Computed values

the surface reaction CH3CH2C* → CH3CHC* + H* on the Ni-terminated δ-Ni2Si(100) surface (axes b < a < c) was studied in harmonic transition-state theory on optB88-vdW//rev-vdW-DF2 (remark: the same calculation in rev-vdW-DF2 missed its lab check on barriers), where its log10 of the forward rate constant in s⁻¹ (200 °C) equals 9.8, its log10 of the forward rate constant in s⁻¹ (300 °C) equals 10.4, its log10 of the forward rate constant in s⁻¹ (400 °C) equals 10.9 and its log10 of the backward rate constant in s⁻¹ (300 °C, per site at unit coverages) equals 8.9.
Within DFT-HSE06, interstitial B in monoclinic As2Se3 [P21/c] (with the pure elements as reservoirs) (remark: a lower state may be missing; not checked against measurements) is found to have a formation energy with Fermi level in mid gap of 1.41 eV, a most stable charge with Fermi level in mid gap of 1 e, a formation energy with Fermi level at valence band top (charge +3) of 0.03 eV, a formation energy with Fermi level at valence band top (charge +1) of 0.38 eV, a formation energy with Fermi level at valence band top (charge 0) of 1.47 eV and a formation energy with Fermi level at valence band top (charge -1) of 2.81 eV.